Computed values

Si on C's site near the interface of nitrided SiO2 on the polar faces of 4H-SiC (3.1 Å into the 4H-SiC from interface 2, the C face, (000-1), of 4H-SiC against nitrided SiO2, at a site bonded to 4 Si) was studied in TASK (remark: one site in one model; not converged with the cell's size; the same calculation in HSE06 missed its lab check), where its effective correlation energy U (charge 0) equals 1.43 eV.
Within HSE06, an Al vacancy near the interface of Si3N4 on the polar faces of Al0.25Ga0.75N (depth 3.9 Å in Al0.25Ga0.75N, interface 2 = N-polar (000-1) Al0.25Ga0.75N meeting Si3N4, 4 N nearest neighbours) (remark: one site in one model; the defect moves or rebonds away from this site; this method missed its lab check) is found to have an effective correlation energy U (charge +2) of -0.16 eV and an effective correlation energy U (charge +1) of 0.12 eV.
an interstitial H atom close to the interface of amorphous HfO2 with single-layer WS2 (ML WS2, d = 0.4 Å from interface 2, coordinated by 1 O for q = +1 and by 1 Hf for q = -1) was studied in r²SCAN+rVV10 (remark: one site in one model; the same calculation in HSE06 missed its lab check), where its effective correlation energy U (charge 0) equals -2.69 eV.
Within TASK, interstitial O near the interface of SiO2 on Si(001) (0.4 Å into the Si from interface 1, bonded to 2 Si at charge +2, bonded to 2 Si at charge -2) (remark: one site in one model; includes a wider rearrangement of the stack; its rebonding leaves an atom further out short of a bond; the defect moves or rebonds away from this site; the same calculation in HSE06 missed its lab check) is found to have an effective correlation energy U (charge -1) of -1.96 eV.
interstitial H near the interface of SiO2 on the polar faces of Al0.25Ga0.75N (3.4 Å into the Al0.25Ga0.75N from interface 1, the metal face, (0001), of Al0.25Ga0.75N against SiO2, bonded to 1 N at charge +1, bonded to 2 Al + 1 Ga at charge -1) was studied in HISS (remark: one site in one model; the H stays a proton, with its electrons on the stack's own atoms; its depth differs with its charge; the same calculation in HSE06 missed its lab check), where its effective correlation energy U (charge 0) equals -1.22 eV.
Within r2SCAN, interstitial Si near the interface of SiO2 on Si3N4 (6.6 Å into the amorphous Si3N4 from interface 2, bonded to 4 N at charge +4, bonded to 1 H + 2 N + 1 Si at charge -2) (remark: one site in one model; its rebonding leaves an atom further out short of a bond; the defect moves or rebonds away from this site; not converged with the cell's size; the same calculation in HSE06 missed its lab check) is found to have an effective correlation energy U (charge +2) of 1.50 eV and an effective correlation energy U (charge +1) of -0.27 eV.
oxygen at an interstitial site near the junction of orthorhombic-phase Hf0.5Zr0.5O2(100) and amorphous SiO2 (1.6 Å into the orthorhombic Hf0.5Zr0.5O2 from interface 2, bonded to 2 Hf + 1 O + 1 Zr at charge +2, bonded to 1 Hf + 2 Zr at charge -2) was studied in r2SCAN (remark: one site in one model; includes a wider rearrangement of the stack; the defect moves or rebonds away from this site; the same calculation in HSE06 missed its lab check), where its effective correlation energy U (charge 0) equals 1.46 eV and its effective correlation energy U (charge -1) equals -0.98 eV.
a single arsenic vacancy near the interface of fully strained In0.5Al0.5As on (001)-oriented In0.5Ga0.5As (0.7 Å into the In0.5Ga0.5As from interface 1, at a site bonded to 1 Al + 1 Ga + 2 In) was studied in TASK (remark: one site in one model; the same calculation in HSE06 missed its lab check), where its effective correlation energy U (charge +2) equals -0.52 eV, its effective correlation energy U (charge +1) equals 1.48 eV, its effective correlation energy U (charge 0) equals 0.03 eV and its effective correlation energy U (charge -1) equals 0.46 eV.
a near-interface V_Ga at Al2SiO5/GaN(0001) (6.1 Å into GaN from interface 1, Ga-face GaN (0001) / Al2SiO5, 4-fold N coordination) was studied in r2SCAN (remark: one site in one model; the same calculation in HSE06 missed its lab check), where its effective correlation energy U (charge -1) equals 0.39 eV and its effective correlation energy U (charge -2) equals 0.41 eV.
Within HSE06, a near-interface V_Ga at HfO2/GaN(0001) (3.5 Å into GaN from interface 1, Ga-face GaN (0001) / HfO2, 4-fold N coordination) (remark: one site in one model; a broken-symmetry spin state; this method missed its lab check) is found to have an effective correlation energy U (charge -1) of 0.55 eV.
a single aluminum vacancy near the interface of fully strained Al0.25Ga0.75N on (0001)-oriented GaN (in Al0.25Ga0.75N, 6.1 Å from interface 2 (GaN (000-1), N face, against Al0.25Ga0.75N), 4 N neighbours) was studied in HSE06 (remark: one site in one model; a broken-symmetry spin state; this method missed its lab check), where its effective correlation energy U (charge 0) equals 0.71 eV.
Within HISS, interstitial oxygen near the interface between amorphous Al2O3 and the underlying amorphous InGaZn4O7 (0.7 Å into the amorphous Al2O3 from interface 1, bonded to 1 Al + 3 Zn at charge +1, bonded to 1 Al + 1 Ga + 1 Zn at charge -2) (remark: one site in one model; the defect moves or rebonds away from this site; not converged with the cell's size; the same calculation in HSE06 missed its lab check) is found to have an effective correlation energy U (charge -1) of -0.71 eV.
V_N defect in the interface region of SiO2 on GaN(1-100) (0.5 Å into GaN from interface 1, local environment 3 Ga + 1 Si) was studied in r2SCAN (remark: one site in one model; the defect moves or rebonds away from this site; includes a wider rearrangement of the stack; the same calculation in HSE06 missed its lab check), where its effective correlation energy U (charge +2) equals -0.56 eV.
Within TASK, a Si vacancy near the interface of HfO2/SiO2 on Si(110) (0.8 Å into the Si from interface 1, the upper (110) face of Si against SiO2, at a site bonded to 1 O + 3 Si) (remark: one site in one model; includes a wider rearrangement of the stack; the carrier is trapped on other atoms nearby; the same calculation in HSE06 missed its lab check) is found to have an effective correlation energy U (charge 0) of 2.25 eV and an effective correlation energy U (charge -1) of 0.56 eV.
the Ga_As substitutional defect near the Al2O3/In0.5Ga0.5As(001) interface (cation-terminated In0.5Ga0.5As face) (0.7 Å in from the Al2O3-covered, cation-terminated bottom (001) surface of In0.5Ga0.5As, interface 2, site coordinated to 2 Ga and 2 In) was studied in HSE06 (remark: one site in one model; includes a wider rearrangement of the stack; the defect moves or rebonds away from this site; not converged with the cell's size; its depth differs with its charge; this method missed its lab check), where its effective correlation energy U (charge 0) equals 0.67 eV.
Within TASK, V_O near the a-HfO2/a-Al2O3 interface (interface 1, depth 0.1 Å into a-Al2O3, CN(Al) = 1, CN(Hf) = 2) (remark: one site in one model; a nearby site is lower; a lower state of another sort isn't counted; the same calculation in HSE06 missed its lab check) is found to have an effective correlation energy U (charge 0) of 1.13 eV.
substitutional copper (Cu_Ga) near the interface in an amorphous Al2O3-on-InGa3Zn2O8 stack, both layers amorphous (a-InGa3Zn2O8 side, 0.4 Å from interface 1, site with 4 O nearest neighbors) was studied in r2SCAN (remark: one site in one model; includes a wider rearrangement of the stack), where its effective correlation energy U (charge 0) equals 1.80 eV.
Within HISS, nitrogen vacancy near the Si2N2O/Si(001) interface (a-Si2N2O side, 3.3 Å from interface 1, site with 3 Si nearest neighbors) (remark: one site in one model; the same calculation in HSE06 missed its lab check) is found to have an effective correlation energy U (charge 0) of 0.63 eV.
Within HSE06, interstitial oxygen near the interface between amorphous Al2O3 and the underlying amorphous InGaZnO4 (located 0.5 Å inside the amorphous InGaZnO4 layer from interface 2, coordinated by 1 O + 1 Zn at charge +2 and by 1 Al + 2 In + 1 Zn at charge -2) (remark: one site in one model; not converged with the cell's size; this method missed its lab check) is found to have an effective correlation energy U (charge +1) of 0.96 eV.
Within TASK, a single aluminum vacancy near the interface of fully strained Al0.5Ga0.5N on (0001)-oriented GaN (1.6 Å into Al0.5Ga0.5N off interface 1, where GaN presents its Ga face (0001) to Al0.5Ga0.5N, 4×N coordination) (remark: one site in one model; a broken-symmetry spin state; the same calculation in HSE06 missed its lab check) is found to have an effective correlation energy U (charge 0) of 0.83 eV.
an As vacancy near the interface of Al2O3 on As-terminated GaAs(001) (0.7 Å into the GaAs from interface 1, the upper As-terminated (001) face of GaAs against Al2O3, at a site bonded to 2 Al + 2 Ga) was studied in HISS (remark: one site in one model; includes a wider rearrangement of the stack; the defect moves or rebonds away from this site; the carrier is trapped on other atoms nearby; the same calculation in HSE06 missed its lab check), where its effective correlation energy U (charge -1) equals 1.31 eV.
interstitial H near the interface of GeO2 on Ge(110) (1.8 Å into the amorphous GeO2 from interface 2, bonded to 1 O at charge +1, bonded to 1 O at charge -1) was studied in HISS (remark: one site in one model; the H stays a proton, with its electrons on the stack's own atoms; its depth differs with its charge; the same calculation in HSE06 missed its lab check), where its effective correlation energy U (charge 0) equals -0.42 eV.
In_P near the pseudomorphic In0.5Ga0.5As/InP(001) heterointerface (8.1-Å depth into InP relative to interface 1, bonded to 4 In atoms) was studied in r2SCAN (remark: one site in one model; the same calculation in HSE06 missed its lab check), where its effective correlation energy U (charge 0) equals 0.31 eV and its effective correlation energy U (charge -1) equals 0.42 eV.
Within TASK, Zn on Si's site near the interface of amorphous SiO2 on amorphous InGaZnO4 (5.3 Å into the amorphous SiO2 from interface 1, at a site bonded to 4 O) (remark: one site in one model; involves a charge at which the stack's own anions bond to each other; the same calculation in HSE06 missed its lab check) is found to have an effective correlation energy U (charge -1) of 0.76 eV.
Within HSE06, interstitial H near the interface of amorphous Al2O3 on amorphous SiO2 (3.0 Å into the amorphous Al2O3 from interface 1, bonded to 1 O at charge +1, bonded to 2 Al at charge -1) (remark: one site in one model; includes a wider rearrangement of the stack; the H stays a proton, with its electrons on the stack's own atoms; its depth differs with its charge; this method missed its lab check) is found to have an effective correlation energy U (charge 0) of -1.86 eV.
Within r2SCAN, interstitial O near the interface of monoclinic ZrO2(001) on amorphous SiO2 (3.6 Å into the monoclinic ZrO2 from interface 1, bonded to 1 O + 3 Zr at charge +2, bonded to 3 Zr at charge -2) (remark: one site in one model; includes a wider rearrangement of the stack; the defect moves or rebonds away from this site; its depth differs with its charge; the same calculation in HSE06 missed its lab check) is found to have an effective correlation energy U (charge -1) of -1.65 eV.
interstitial O near the interface of monoclinic HfO2(001) on amorphous SiO2 (5.1 Å into the monoclinic HfO2 from interface 2, bonded to 3 Hf + 1 O at charge +2, bonded to 3 Hf at charge -2) was studied in r2SCAN (remark: one site in one model; the defect moves or rebonds away from this site; not converged with the cell's size; the same calculation in HSE06 missed its lab check), where its effective correlation energy U (charge +1) equals -0.07 eV.
Within HISS, interstitial O near the interface of amorphous HfO2 on monolayer WSe2 (0.1 Å into the monolayer WSe2 from interface 1, bonded to 1 Hf + 1 Se at charge 0, bonded to 3 Hf at charge -2) (remark: one site in one model; includes a wider rearrangement of the stack; the defect moves or rebonds away from this site; not converged with the cell's size; its depth differs with its charge; the same calculation in HSE06 missed its lab check) is found to have an effective correlation energy U (charge -1) of -2.22 eV.
a Si-site vacancy close to the SiO2/Si0.25Ge0.75(001) interface with relaxed Si0.25Ge0.75 (1.0 Å into the Si0.25Ge0.75 from interface 1, at a site bonded to 1 Ge + 1 O + 2 Si) was studied in TASK (remark: one site in one model; a nearby site is lower; a lower state of another sort isn't counted; includes a wider rearrangement of the stack; its rebonding leaves an atom further out short of a bond; the same calculation in HSE06 missed its lab check), where its effective correlation energy U (charge 0) equals 0.56 eV.
a Si vacancy near the interface of Hf0.5Zr0.5O2/SiO2 on Si(001) (7.2 Å into the Si from interface 1, the upper (001) face of Si against SiO2, at a site bonded to 4 Si) was studied in TASK (remark: one site in one model; a nearby site is lower; a lower state of another sort isn't counted; the defect moves or rebonds away from this site; the same calculation in HSE06 missed its lab check), where its effective correlation energy U (charge 0) equals 0.37 eV and its effective correlation energy U (charge -1) equals 0.44 eV.
a Si vacancy near the interface of nitrided SiO2 on Si0.75Ge0.25(110) strained to Si (8.5 Å into the Si0.75Ge0.25 from interface 1, at a site bonded to 3 Ge + 1 Si) was studied in r2SCAN (remark: one site in one model; the same calculation in HSE06 missed its lab check), where its effective correlation energy U (charge +1) equals 0.17 eV, its effective correlation energy U (charge 0) equals 0.50 eV, its effective correlation energy U (charge -1) equals 0.29 eV, its effective correlation energy U (charge -2) equals 0.31 eV and its effective correlation energy U (charge -3) equals 0.26 eV.
Within HISS, (O2)_i in a-GaZnO (Ga:Zn = 1:2) (averaged over sites bordering voids) (remark: a learned potential made the glass; not checked against measurements, and a related check on crystals missed) is found to have an effective correlation energy U of 0.05 eV.